First-principles data

compound; symmetry; case; functional; remark; result
diamond cubic Si; -; substitutional Cr (Cr_Si), charge -1, spin 3/2, about C3v symmetry, nucleus: Si with 4 Si at 2.32 to 2.36 Å, 3.8 Å from the atom with the most spin, mean of 3 alike; PBEsol on HSE06 geometries; -; ∫(ρ↑ − ρ↓) dV over the atom's Voronoi cell 0.003 electrons
trigonal YOF; -; N incorporated on the F sublattice (N_F); HSE06; a further charge may be stable; q_min (lowest stable charge state) -2 e
gaseous Fe(CO)4(SMe2)⁻; -; doublet, in loosely held pieces, anion of: tetracarbonyl(dimethyl sulfide)iron; ωB97X-D3(BJ); -; "net Hirshfeld charge on the Fe atom -0.15 e; Hirshfeld spin population on the Fe atom 0.82"
rutile TiO2 with 1 Ti replaced by Mg and 2 by Ta in a supercell of 16 formula units; -; lowest arrangement found, stress-free, space group Cm; r2SCAN+rVV10; "not checked against measurements; the rutile cell can't hold a distortion that may lower it"; "mean titanium–ligand distance 1.954 Å; d_min of Ti bonds 1.829 Å; effective number of nearest neighbors around Ti 5.9; max. Ti displacement from ideal site 0.12 Å; mean tantalum–ligand distance 1.976 Å; d_min of Ta bonds 1.947 Å"
surface reaction AlH3I* → AlH3* + I* on the Al-terminated γ-TiAl(110) surface; -; -; harmonic transition-state theory on RPBE//rev-vdW-DF2; a bond is so stretched that an adsorbate may be little more than its pieces; "log₁₀ of the forward rate constant k_f (s⁻¹) at 200 °C 6.5; log₁₀ of the forward rate constant k_f (s⁻¹) at 300 °C 7.7; log₁₀ of the forward rate constant k_f (s⁻¹) at 400 °C 8.4"
Al3Lu; #221; atomic site-swapping disorder, long-range order parameter 0.74, where 1 is ordered and 0 random; LDA on PBEsol geometries; -; "electronic density of states at the Fermi energy, N(E_F) 0.43 states/(eV atom); energy per atom relative to the perfect crystal 0.146 eV per atom"
polar orthorhombic (Pca21) HfO2 with Al on 6.25% of the cation sites and Ta on 6.25% of the cation sites; -; stress-free, one quasi-random Hf28Al2Ta2O64 cell, single domain, axis 1 the long one and 3 along the polarization as counted from fluorite; PBEsol; not checked against measurements; "C11 339 GPa; C22 387 GPa; C33 387 GPa; C23 129 GPa; C13 99 GPa; C12 130 GPa"
amorphous HfO2 with 6.7 OH/nm²; -; "tetrakis(dimethylamido)hafnium adsorbed on a full inhibitor layer of pivalic acid (bound by tBuCOOH + OH* → C5H9O2* + H2O; 3.3 per nm²), less one molecule per cell,, 1.19 nm² cell"; transition-state theory on rev-vdW-DF2//r2SCAN+rVV10; "not checked against measurements; one patch of a glass that a learned potential made; with estimated vibrations"; "activation energy for molecular desorption from the Arrhenius equation at 250 °C 0.72 eV; 150 °C rate constant for desorption as the intact molecule, as log10(k/s⁻¹) 10.5; 250 °C rate constant for desorption as the intact molecule, as log10(k/s⁻¹) 12.2"
amorphous In-Ga-Zn oxide (In:Ga:Zn = 1:2:1); -; "In atom (with a share of the trapped electrons; neighbours O at 2.12, 2.15, 2.19 and 2.29 Å; nearest metal Ga at 2.53 Å; 1.76 Å from the defect) at an O vacancy holding one H (charge -1; as H on metal; the missing O was bonded to 1 In, 2 Ga and 1 Zn; nearest metals Ga at 1.6 Å, In at 1.8 Å, Ga at 2.1 Å, Zn at 2.6 Å and Zn at 3.6 Å)"; r2SCAN; "a learned potential made the glass; metals trap two of the electrons, and in HSE06 such forms are almost never as stable as charge +1"; n_s(defect) − n_s(no defect) within the same atom's sphere 0.10
bare Ge(100), with buckled dimers (p(2×2)); -; band of the Ge-Cl stretch of Cl bonded to Ge (one mode per cell) at the reacting site after the step HfCl4 → HfCl3* + Cl*, 1.3 nm² cell; r2SCAN+rVV10; the product may have lower forms; "average interatomic distance in the bonds that stretch 2.201 Å; bond-parallel Cartesian force constant k_∥ between the two bonded atoms 10.8 eV/Å²"
InGaZnO4 (amorphous); -; "Zn atom (bonded to 4 O; to 5 O without the defect; 2.32 Å from the defect) at an O vacancy (charge +2; the missing O was bonded to 3 In and 1 Zn; nearest metals In at 2.2 Å, Zn at 2.3 Å, In at 2.4 Å, In at 2.6 Å and Ga at 3.1 Å)"; r2SCAN; "such values missed their lab check; a learned potential made the glass"; "⁶⁷Zn C_Q -19.8 MHz; η (EFG) 0.86"
wurtzite CdSe; -; Ru at an interstitial site (Ru_i), with the pure elements as reservoirs; r2SCAN+rVV10 with HSE06 band edges; "a lower state may be missing; not checked against measurements"; "defect formation energy at mid-gap 3.09 eV; most stable charge state with the Fermi level at midgap 2 e"
the gas-phase protolysis Al(C2H5)3 + N2H4 → Al(NH2NH)(C2H5)2 + C2H6; -; -; transition-state theory with Eckart tunneling on PBE0-D3(BJ)//ωB97X-D3(BJ); the same calculation in ωB97M-V missed its lab check on rates; "log10 of the high-pressure-limit rate constant (cm³ molecule⁻¹ s⁻¹) at 100 °C -15.3; log10 of the high-pressure-limit rate constant (cm³ molecule⁻¹ s⁻¹) at 200 °C -15.1; log10 of the high-pressure-limit rate constant (cm³ molecule⁻¹ s⁻¹) at 300 °C -15.0; log10 of the high-pressure-limit rate constant (cm³ molecule⁻¹ s⁻¹) at 400 °C -14.8"
SiH3Cl* → SiH3* + Cl* on Si-precovered Ni/Si-terminated NiSi(111) (2.6 Si/nm²); -; 1.16 nm² cell; rev-vdW-DF2; "this method missed its lab check on clean surfaces' barriers; the path may rise further; only an estimate, as no saddle converged"; "activation barrier relative to the adsorbed reactant 0.47 eV; activation barrier for the back reaction starting from separately adsorbed products 1.24 eV; E_TS − E(gas-phase reactant) 0.14 eV"
clean Mo(110) vs. amorphous SiO2 with 4.1 OH/nm²; -; initial uptake of trimethylaluminium with no inhibitor, precursor at 10 Pa; transition-state theory on r2SCAN+rVV10 (no better than guessing on published processes); "this method missed its lab check on sticking probabilities; first steps on ideal surfaces, not a film's selectivity; one patch of a glass that a learned potential made; the slab has a lower form; this approach missed its lab check on selectivity; uptake on Mo(110) may be too high"; "log10(R_Mo(110)/R_SiO2) for uptake at 150 °C 0.0; log10(R_Mo(110)/R_SiO2) for uptake at 250 °C 0.0; log10(R_Mo(110)/R_SiO2) for uptake at 350 °C 0.0"
symmetrical tilt grain boundary (30-34)[1-210] in hcp rhenium; -; -; PBEsol; "not checked against measurements; the work of separation may be too high; may not be converged; may depend on the cell's size"; ideal work of separation 6.22 J/m²
gaseous BiPh2; -; name: diphenylbismuth; binary-encounter-Bethe (BEB) theory on Hartree-Fock orbitals with an ωB97M-V threshold; not checked against measurements; "Maxwellian-averaged ionization rate coefficient at an electron temperature of 2 eV 1.7e-15 m³/s; Maxwellian-averaged ionization rate coefficient at an electron temperature of 3 eV 9.9e-15 m³/s; Maxwellian-averaged ionization rate coefficient at an electron temperature of 5 eV 5.1e-14 m³/s; Maxwellian-averaged ionization rate coefficient at an electron temperature of 10 eV 2.3e-13 m³/s"
(2×2)-O/Ru(0001) (0.25 ML, hcp hollow); -; "N atom (bonded to 2 C and Mo; N-C 1.45 to 1.46 Å, N-Mo 2.00 Å) of intact adsorbed Mo(NMe2)4, coverage 0.99 per nm²"; r2SCAN+rVV10; partly dissociated, with a bond stretched by over 18%; vertical position with respect to the top non-H surface atom prior to adsorption 2.8 Å
Rh_6 on bare wz-ZnO(10-10); -; unreacted with the surface; r2SCAN+rVV10; "this method missed its lab check; rests on an intact structure that is metastable against reacting with the surface; the program warned about an electronic state; the flat form isn't level"; energy of the heaped or upright form less the flat-lying form -0.53 eV
extra H2O (molecular or dissociated to form two hydroxyls) in amorphous In2O3; -; -; DD-PBE0; "a learned potential made the glass; not checked against measurements, and a related check on crystals missed"; standard deviation over sites beside voids of the energy as two hydroxyls less that as the whole molecule 0.30 eV
wurtzite GaN with Ca on 16.7% of the cation sites and Sn on 16.7% of the cation sites; -; stress-free, one quasi-random Ga32Ca8Sn8N48 cell; HSE06; not checked against measurements; open-circuit LA velocity along c, v_L^D 6.91 km s⁻¹
amorphous Ga2O3; -; O atom (neighbours Ga at 1.86 Å (which has 4 O), Ga at 1.90 Å (4 O), Ga at 1.94 Å (5 O)), defect-free, quenched sample 4, 1 eV broadening, energy scale calibrated to ZnO's measured peak; LAK with a full core hole on r2SCAN geometries; "not checked against measurements; a learned potential made the glass"; "O K-edge absorption intensity at the top of peak 1 of 2 (as a cross section) 1.71 Mb; X-ray absorption cross-section σ at the 2nd of 2 O K-edge peaks 0.93 Mb"
pristine Ir(111); -; Cl atom (bonded to Al, and to Ir of the surface) of intact adsorbed AlMeCl2, coverage 0.98 per nm²; r2SCAN+rVV10; -; "Cl-Al bond distance 2.24 Å; Cl(adsorbate)-Ir(surface) bond distance 2.49 Å; vertical position with respect to the top non-H surface atom prior to adsorption 2.6 Å"
amorphous Ta2O5 with 4.7 OH/nm²; -; reaction HfCpCl3 → Hf(C5H5)Cl2* + Cl* (HfCpCl3 = trichloro(cyclopentadienyl)hafnium), 1.27 nm² cell; HSE06-D3(BJ)//r2SCAN+rVV10; "r2SCAN+rVV10 missed its lab check on barriers; one patch of a glass that a learned potential made; the saddle may be that of another motion; the slab has a lower form"; transition-state level, with the zero of energy at the separated reactants -1.31 eV
HfO2 on GaAs(110); -; "O atom (bonded to 1 Ga at 1.82 Å and 1 Hf at 1.89 Å with an angle of 149°; at the interface) in a stack"; HSE06 ΔSCF; "atoms' shifts narrowly missed their lab check; one small model of the interface"; core-level shift (CLS) of O 1s from its mean binding energy at interior sites of the amorphous HfO2 -1.46 eV
outward diffusion of N at the W(110) surface; -; the most weakly bound atom of an adsorbed layer of 5.3 N atoms/nm² (3 per cell), with the others left on the surface, from its most stable site 2.15 to 4.3 Å deep to that up to 2.15 Å deep; rev-vdW-DF2; not checked against measurements; "overall activation energy (no ZPE) 1.21 eV; ZPE-corrected barrier minus uncorrected barrier -0.02 eV; rate prefactor ν at 300 °C 6.8e+12 s⁻¹"
clean (0001)-oriented α-Al2O3 surface; -; "Ge atom (in Cl3Ge; bonded to 3 Cl, and to O of the surface) of reacted GeCl4 (split into Cl3Ge (on Al and O) and Cl (on Al)), coverage 0.73 per nm²"; HSE06 ΔSCF on r2SCAN+rVV10 geometries; "its lab check passed, but had no case like this; a 3p hole stands in for the 3d one; other products may be lower; less sure, as electrons probably drifted into a level that the hole pulls down"; Ge 3d5/2 core ionization energy (relative to the vacuum level of the surface with no adsorbate, calibrated using one experimental peak) 38.27 eV
missing O atom near the interface of an Al2O3 film on Al0.25Ga0.75N(0001); -; 0.8 Å into the amorphous Al2O3 from interface 1, the Ga face, (0001), of Al0.25Ga0.75N against Al2O3; TASK; "one site in one model; shallow levels aren't counted; a nearby site is lower; a lower state of another sort isn't counted; a lower structure may be missing"; "stable charge state at the VBM of Al0.25Ga0.75N 2 e; stable charge state at the CBM of Al0.25Ga0.75N 0.00 e"
pre-reactive complex for gas-phase ligand exchange between SiCl(CH3)3 and AlH3 to form SiHCl(CH3)2 and AlH2(CH3); -; singlet; PW6B95-D3(BJ)//ωB97X-D3(BJ); not checked against measurements; H_rel (298 K, separated reactants as zero) -49.1 kJ/mol
free-standing (101) slab of polar orthorhombic (Pca21) ZrO2 with 4 cation layers; -; polar axis c, with 3 H2O taken up on each face and 1 × (H⁺ taken off on the positive face and H⁺ added on the negative face) per 37 Å² cell; HSE06 on r2SCAN+rVV10 geometries; "this method missed its lab check; sensitive to the arrangement of H; the k-mesh can miss a band edge"; "E_vac − E_VBM(bulk) at the positive polar surface 6.27 eV; E_vac − E_VBM(bulk) at the negative polar surface 6.60 eV"
quartz (SiO2); #154; Pb incorporated on the Si sublattice (Pb_Si), charge +1, spin 1/2, about C1 symmetry, nucleus: Pb with 4 O at 1.97 to 2.21 Å, part of the defect, 2.21 Å from the atom with the most spin; HSE06; HSE06, which gave the structure, may spread the hole too far; "∫(ρ↑ − ρ↓) dV over the atom's Voronoi cell -0.005 electrons; site-projected net spin of s character (PAW sphere) -0.001 electrons; p-orbital spin population in the atom's PAW sphere -0.009 electrons; d-orbital spin population in the atom's PAW sphere 0.001 electrons"
dissociation of adsorbed CH2CH(C)O into adsorbed CHCH(C)O and H on Mo(111); -; -; rev-vdW-DF2; not checked against measurements; ΔE_r (each adsorbed species calculated separately) -0.40 eV